r2SCAN gives O incorporated on the N sublattice in orthorhombic V3AsN in Cmcm, #63 (on 1 of 6 sublattice sites) a DOS within ~0.4 eV of E_F of 0.834 states/eV per atom.

SOGGA11 gives a neutral Sr vacancy (site 2 of 2) in rhombohedral BaSr2Cu in R3m, #160 (28-atom supercell) a DOS within ~0.4 eV of E_F of 1.127 states/eV per atom.

r2SCAN gives La substituting for Y (next to 3 Ge and 3 Te) in Y8PtGe3Te4 in R-3m (1 in 16) a DOS within ~0.4 eV of E_F of 0.415 states/eV per atom.

HSE06 gives Pb incorporated on the Al sublattice (site 2 of 2) in tetragonal MgZr12Al3 in P4/mmm, #123 (on 1 of 6 sublattice sites) a DOS within ~0.4 eV of E_F of 0.711 states/eV per atom.

r2SCAN gives monoclinic Sc6TeSSe in Cm, #8 a DOS within ~0.4 eV of E_F of 0.808 states/eV per atom and an E_mix (ref. Sc6Te2Se and Sc6S2Se, both C2/m) of 9.992 meV per atom.

mBEEF predicts that a neutral Hf vacancy in hexagonal Hf2Fe3Sn in P63/mmc, #194 (36-atom supercell) has a DOS within ~0.4 eV of E_F of 0.629 states/eV per atom, a spin polarisation in the vicinity of the Fermi level of -23.99 % and a highest spin magnetic moment among all atomic sites of 2.229 Bohr magnetons.

r2SCAN predicts that S incorporated on the N sublattice (site 2 of 2) in rhombohedral Al8C3N4 in R-3m, #166 (on 1 of 12 sublattice sites) has a DOS within ~0.4 eV of E_F of 0.085 states/eV per atom.

r2SCAN gives HfCo4Ga3 in P4/mmm a DOS within ~0.4 eV of E_F of 0.626 states/eV per atom.

PBEsol predicts that In substituting for Ag in UAgCu4 in F-43m (25% In) (remark: not the ground state) has a DOS within ~0.4 eV of E_F of 1.321 states/eV per atom, a spin polarisation in the vicinity of the Fermi level of 74.83 %, a cell spin magnetic moment of 6.744 Bohr magnetons and a highest spin magnetic moment among all atomic sites of 1.650 Bohr magnetons.

PBEsol gives tetragonal CuAl7 in P4/mmm, #123 a DOS within ~0.4 eV of E_F of 0.370 states/eV per atom.

r2SCAN predicts that Sb incorporated on the Si sublattice (site 2 of 2) in monoclinic Pt4Ni2GeSi2 in Pm, #6 (on 1 of 8 sublattice sites) has a DOS within ~0.4 eV of E_F of 0.242 states/eV per atom.

BEEF-vdW gives Ni incorporated on the Cu sublattice in tetragonal TiIr2Cu in P4/mmm, #123 (on 1 of 8 sublattice sites) a DOS within ~0.4 eV of E_F of 0.790 states/eV per atom.

vdW-DF3-opt2 gives orthorhombic VW4Si10 in Fmmm, #69 a DOS within ~0.4 eV of E_F of 0.233 states/eV per atom.

PBEsol predicts that Si incorporated on the P sublattice in trigonal InGaPSb in P3m1, #156 (11.1% Si doping) has a DOS within ~0.4 eV of E_F of 0.166 states/eV per atom.

rev-vdW-DF2 gives Bi incorporated on the Se sublattice (next to 3 Ti) in trigonal TiMoSe2Te2 in P3m1, #156 (on 1 of 8 sublattice sites) a DOS within ~0.4 eV of E_F of 0.501 states/eV per atom.

HSE06 predicts that tetragonal Ca2AuCu in P4/mmm, #123 has a DOS within ~0.4 eV of E_F of 0.564 states/eV per atom.

HISS gives As incorporated on the Ti sublattice (site 2 of 2) in D024 TiPd3 (8.33% As doping) (remark: doubtful: the average over energy may be far from the value at the Fermi level itself, and can even change the other way) a DOS within ~0.4 eV of E_F of 0.232 states/eV per atom.

BEEF-vdW gives triclinic Y6SbP2Se3 in P-1, #2 a DOS within ~0.4 eV of E_F of 0.336 states/eV per atom.

SG4 predicts that monoclinic Zr2Ti3RuN6 in C2/m, #12 has a DOS within ~0.4 eV of E_F of 0.608 states/eV per atom.

LAK gives Sb incorporated on the Te sublattice (next to 3 Hf) in trigonal HfSnSe2Te2 in P3m1, #156 (on 1 of 8 sublattice sites) a DOS within ~0.4 eV of E_F of 0.258 states/eV per atom.

PBEsol predicts that Si incorporated on the B sublattice in cubic In3BN4 in P-43m, #215 (on 1 of 8 sublattice sites) has a DOS within ~0.4 eV of E_F of 0.100 states/eV per atom.

HSE06 gives a neutral Ge-on-Nb antisite in NbGe2 in P6422 (27-atom cell) a DOS within ~0.4 eV of E_F of 0.293 states/eV per atom.

LDA+U+SOC predicts that Pb incorporated on the Cu sublattice in tetragonal CuO in P42/mmc, #131 (on 1 of 16 sublattice sites) has a DOS within ~0.4 eV of E_F of 0.487 states/eV per atom.

r2SCAN predicts that Zr2TiSn in P4/mmm has a DOS within ~0.4 eV of E_F of 1.195 states/eV per atom.

LDA gives Ca2RuIr3Si4 in P-4m2 a DOS within ~0.4 eV of E_F of 0.460 states/eV per atom.

AM05 predicts that orthorhombic Mn2IrO4 in Cmmm, #65 has a DOS within ~0.4 eV of E_F of 0.331 states/eV per atom, a spin polarisation in the vicinity of the Fermi level of 61.39 % and a highest spin magnetic moment among all atomic sites of 4.058 Bohr magnetons.

r2SCAN+D3(BJ) gives a neutral Sb vacancy (site 5 of 6) in rhombohedral In7AsSb6 in R3m, #160 (42-atom supercell) a DOS within ~0.4 eV of E_F of 0.121 states/eV per atom.

HSE06 gives YCuBC in P4/nmm a DOS within ~0.4 eV of E_F of 0.206 states/eV per atom.

r2SCAN gives Mo incorporated on the Ti sublattice (next to 3 Ni and 11 Ti) in triclinic Ti13Ni2 in P-1, #2 (3.85% Mo doping) a DOS within ~0.4 eV of E_F of 1.158 states/eV per atom.

PBEsol gives a neutral Sb vacancy (next to 4 In) in In3GaPSb3 in R3m (32-atom cell) a DOS within ~0.4 eV of E_F of 0.177 states/eV per atom.

HSE12s gives Zr incorporated on the Sc sublattice (6-fold site) in monoclinic Sc3Cu4Ge4 in C2/m, #12 (on 1 of 9 sublattice sites) a DOS within ~0.4 eV of E_F of 0.177 states/eV per atom.

r2SCAN+SOC predicts that Ra2LaMoO6 in I4/mmm has a DOS within ~0.4 eV of E_F of 0.423 states/eV per atom.